{"formula": "1T-Nb₂CS₂", "case": "nanosheet, 1-layer", "xc": "PBE+D3(BJ)", "N(E) within ~0.2 eV of EF [states/eV per atom]": 0.280}
{"formula": "Al₂CuIr", "sg": "No. 67", "case": "(110)-oriented surface, 6.5 Å slab", "xc": "r2SCAN", "N(E) within ~0.2 eV of EF [states/eV per atom]": 0.457}
{"formula": "FeIrAl2", "sg": "Fm-3m", "case": "(110) surface, 4.1 Å film", "xc": "PBEsol", "N(E) within ~0.2 eV of EF [states/eV per atom]": 0.985, "spin polarization near the Fermi level [%]": -54.07, "max. atomic spin moment ms [μB]": 2.312}
{"formula": "Ni₂Ti₂GeSi", "sg": "No. 11", "case": "(010)-oriented surface, 3.7 Å slab", "xc": "LDA", "N(E) within ~0.2 eV of EF [states/eV per atom]": 0.878}
{"formula": "Ti", "sg": "No. 225", "case": "(110)-oriented surface, 18.6 Å slab", "xc": "PBE", "N(E) within ~0.2 eV of EF [states/eV per atom]": 1.613}
{"formula": "NiCoSi₂", "sg": "No. 4", "case": "(100)-oriented surface, 4.4 Å slab", "xc": "PBEsol", "N(E) within ~0.2 eV of EF [states/eV per atom]": 0.577}
{"formula": "Ni₂MgP", "sg": "No. 62", "case": "(100)-oriented surface, 12.8 Å slab", "xc": "PBEsol", "N(E) within ~0.2 eV of EF [states/eV per atom]": 0.409}
{"formula": "Co", "case": "(110)-cut slab, thickness ~9 Å, Ir replacing the outermost Co atoms", "xc": "PBEsol", "N(E) within ~0.2 eV of EF [states/eV per atom]": 1.366, "spin polarization near the Fermi level [%]": -33.69, "max. atomic spin moment ms [μB]": 1.674}
{"formula": "AlFe₂B₂ MAB phase", "case": "(100)-oriented surface, 7.2 Å slab", "xc": "PBEsol", "N(E) within ~0.2 eV of EF [states/eV per atom]": 0.690, "spin polarization near the Fermi level [%]": -22.81, "max. atomic spin moment ms [μB]": 1.009}
{"formula": "W₂Ti", "sg": "No. 12", "case": "(100)-oriented surface, 7.8 Å slab", "xc": "PBE", "N(E) within ~0.2 eV of EF [states/eV per atom]": 1.167}
{"formula": "Mo₂Ti", "sg": "No. 11", "case": "(010)-oriented surface, 4.4 Å slab", "xc": "PBEsol", "N(E) within ~0.2 eV of EF [states/eV per atom]": 1.435}
{"formula": "WC-type NbN", "case": "(112̄0)-oriented surface, 8.8 Å slab", "xc": "PBEsol", "N(E) within ~0.2 eV of EF [states/eV per atom]": 0.545}
{"formula": "VSe₂", "sg": "No. 164", "case": "nanosheet, 1-layer", "xc": "PBE+D3(BJ)", "N(E) within ~0.2 eV of EF [states/eV per atom]": 0.516, "spin polarization near the Fermi level [%]": -14.33, "max. atomic spin moment ms [μB]": 0.600}
{"formula": "ZrNbN2", "sg": "P-6m2", "case": "(11-20) surface, 4.6 Å film", "xc": "PBEsol", "N(E) within ~0.2 eV of EF [states/eV per atom]": 0.768}
{"formula": "CoRh", "sg": "No. 166", "case": "(101̄0)-oriented surface, 4.6 Å slab", "xc": "r2SCAN", "N(E) within ~0.2 eV of EF [states/eV per atom]": 0.891, "spin polarization near the Fermi level [%]": -60.68, "max. atomic spin moment ms [μB]": 2.247}
{"formula": "Ta₂TiN₃", "sg": "No. 139", "xc": "LDA", "N(E) within ~0.2 eV of EF [states/eV per atom]": 0.428}
{"formula": "body-centered cubic Nb", "case": "(110)-oriented surface, 4.7 Å slab", "xc": "PBE", "N(E) within ~0.2 eV of EF [states/eV per atom]": 1.390}
{"formula": "AlTi", "sg": "No. 187", "case": "(112̄0)-oriented surface, 7.1 Å slab", "xc": "r2SCAN", "N(E) within ~0.2 eV of EF [states/eV per atom]": 0.731}
{"formula": "TiSTe", "sg": "No. 156", "xc": "PBE+D3(BJ)", "N(E) within ~0.2 eV of EF [states/eV per atom]": 0.435, "average Fermi velocity [10⁵ m/s]": 3.229}
{"formula": "Mg3Li2Au", "sg": "P-3m1", "case": "(10-10) surface, 12.0 Å film", "xc": "PBE", "N(E) within ~0.2 eV of EF [states/eV per atom]": 0.420}
{"formula": "MoTi", "sg": "No. 65", "xc": "PBE", "N(E) within ~0.2 eV of EF [states/eV per atom]": 1.210, "average Fermi velocity [10⁵ m/s]": 4.400}
{"formula": "HFeSe₂", "sg": "No. 58", "xc": "vdW-DF-C09", "remark": "doubtful", "N(E) within ~0.2 eV of EF [states/eV per atom]": 0.515, "spin polarization near the Fermi level [%]": -18.42}
{"formula": "IrCoSi₄", "sg": "No. 123", "case": "(101)-oriented surface, 9.6 Å slab", "xc": "PBE", "N(E) within ~0.2 eV of EF [states/eV per atom]": 0.509}
{"formula": "CuO", "sg": "No. 131", "xc": "PBEsol", "N(E) within ~0.2 eV of EF [states/eV per atom]": 0.547, "average Fermi velocity [10⁵ m/s]": 3.054}